DFT results

orthorhombic ordered AlP0.6As0.4(100) (Imm2), 3.9 Å film | PBEsol | computed lowest direct bandgap 2.132 eV
TiTa2NbC4 (R3m), neutral Ti vacancy, 32-atom cell, from the pure elements | PBEsol | formation energy 6.81 eV
orthorhombic ordered Hf0.5Ti0.5O2 (Pmc2_1), neutral hafnium vacancy defect, 24-atom cell, from the pure elements | PBEsol | formation energy 15.33 eV
α-aluminum oxide (R-3c) | PBEsol | computed largest eigenvalue gap in the neighborhood of the Fermi level 5.758 eV | computed E_LUMO − E_HOMO 5.758 eV; vs measured: band gap 8.7 eV (hR10, ceramic, >99% purity)
hcp Y (P63/mmc), neutral Y vacancy, 36-atom cell, from the pure elements | SevenNet-0 (machine-learned potential) | formation energy 0.75 eV
orthorhombic tantalum titanium silicide TaTi3Si4 (Pmmm), neutral hydrogen interstitial, 32-atom cell | PBEsol | DOS within ~0.4 eV of EF 0.558 states/eV per atom
SeS (C2) | TPSS | computed largest eigenvalue gap in the neighborhood of the Fermi level 1.173 eV | computed E_LUMO − E_HOMO 1.173 eV
rhombohedral intermetallic TiNbCo3Al3 (R-3m), manganese substituting for cobalt, 1 in 12 | PBEsol | DOS within ~0.4 eV of EF 0.759 states/eV per atom | spin polarization near EF -4.71 % | maximum local spin moment 2.230 Bohr magnetons